Computed values

crystal; space group; theory; calculated VBM–CBM gap [eV]; experimental value
orthorhombic CsB3O5; P212121, no. 19; DFT-HSE06; 7.22; optical gap = 7.42 eV (absorption edge)
trigonal PbCd2As2; P-3m1, no. 164; DFT-HSE06; 0.19; -
monoclinic BeNa2H4; P21/m, no. 11; DFT-r2SCAN; 5.05; -
cubic BaF2; Fm-3m; DFT-HSE06; 8.76; band gap = 10.5 eV
tetragonal CaRbSb; P4/nmm, no. 129; DD-RSH-CAM with spin-orbit coupling; 2.65; -
orthorhombic CaHF; Pnma, no. 62; DD-r2SCANH; 7.43; -
CaZn12; I4/mmm; DFT-r2SCAN; 0.00; -
monoclinic Al2Ga4O9; C2/m, no. 12; an optimally tuned hybrid with spin-orbit coupling; 6.12; -